DFT results

[GW (G0W0@PBE)] SrO2 [I4/mmm], at 4 GPa: theoretical band gap E_g = 5.07 eV
[HSE03] Cr3Zr4N7 [C2/m]: theoretical band gap E_g = 0.00 eV
[PBEsol] SnInAg9Au [P4mm], uniaxial strain ε = +1% along [001]: theoretical band gap E_g = 0.00 eV
[WC] titanium dioxide [P3221]: theoretical band gap E_g = 3.43 eV; vs experimental value: TiO2 (phase not stated): band gap = 3.0 eV (bulk)
[PBE+D3(BJ)] TaBiS2Se2 [P3m1], at 3 GPa: theoretical band gap E_g = 0.00 eV
[r²SCAN+D3(BJ)+SOC] OsPAs [Pmn21]: theoretical band gap E_g = 0.81 eV
[r2SCAN] Sr2PH [P4/mmm], using the Sr2AsH cell parameters (remark: doubtful: so small a gap may close between the k-points): theoretical band gap E_g = 0.07 eV
[HSE06] SnMgS2 [P4mm], at 1 GPa: theoretical band gap E_g = 0.87 eV